First-principles data

| compound | symmetry | case | theory | result | lab value |
|---|---|---|---|---|---|
| W2SeTe3 | Pm | Bi substituting for Te (site 1 of 6), 1 in 12 | PBE+D3(BJ) | substitutional energy 0.94 eV | - |
| CoFe | R-3m | - | PBE | magnetic moment 2.07 μ_B/atom | CoFe (CuZn type, Pm-3m): saturation moment per atom 2.35 μB (0 K, ordered state) |